Computed values

compound; symmetry; system; method; E(ε) − E(0) [meV atom⁻¹]; avg. in-plane stress (+ = tension) [GPa]
trigonal ZrVTa2Ti2C6; P3m1; -2% biaxial strain in the (0001) plane; PET-OMAD-S (machine-learned potential); 14.11; -11.12